First-principles data

| Crystal | Space group | System | Method | Remark | Result |
|---|---|---|---|---|---|
| (010) orthorhombic Ni2GeSi surface | Pmc21 | t_film = 16.9 Å | optB88-vdW | - | average DOS within approximately ±0.2 eV of the Fermi level 0.421 states/eV per atom |
| (100) orthorhombic LaNiZnSi surface | Cmmm | t_film = 4.2 Å | PBE | doubtful | average DOS within approximately ±0.2 eV of the Fermi level 0.483 states/eV per atom |
| (10-10) hcp technetium surface | - | t_film = 4.7 Å | PBE | - | average DOS within approximately ±0.2 eV of the Fermi level 1.175 states/eV per atom |
| (110) tetragonal HfCd surface | P4/nmm | t_film = 4.3 Å | PBEsol | - | average DOS within approximately ±0.2 eV of the Fermi level 0.952 states/eV per atom |
| (11-20) hexagonal Cr2SbTe surface | P-6m2 | t_film = 4.0 Å | PBEsol | - | average DOS within approximately ±0.2 eV of the Fermi level 0.608 states/eV per atom; spin polarization near the Fermi level 16.01 %; largest local magnetic moment (spin contribution) 3.148 μ_B |
| (11-20) rhombohedral Li4Mg2AuGa surface | R3m | t_film = 9.2 Å | WC | doubtful | average DOS within approximately ±0.2 eV of the Fermi level 0.407 states/eV per atom |
| (10-10) hexagonal rhenium diboride surface | - | t_film = 7.6 Å | r2SCAN | - | average DOS within approximately ±0.2 eV of the Fermi level 0.286 states/eV per atom |
| HfTiN | Cmmm | (010) surface, 3.7 Å film | AM05 | - | average DOS within approximately ±0.2 eV of the Fermi level 0.972 states/eV per atom |